Computed values

Calculations on a nanosheet of rhombohedral Bi₂Te₂S (R3̄m) (3 monolayers) with PBE+D3(BJ) yield a CBM depth below vacuum of 4.58 eV.
With HSE06@PBE, we obtain for the (101̄0) wurtzite AlN surface (P6₃mc) (10.8 Å thick film) a CBM depth below vacuum of 2.68 eV. When AlN (wurtzite, P63mc) is measured, the electron affinity is 1.9 eV (298 K).
Calculations on the (110) zincblende BP surface (F4̄3m) (20.9 Å thick film) with HSE06@PBE yield a CBM depth below vacuum of 4.73 eV.
Calculations on a nanosheet of GaIn₂Sb₃Te₉ with RPBE (remark: doubtful) yield a CBM depth below vacuum of 4.42 eV.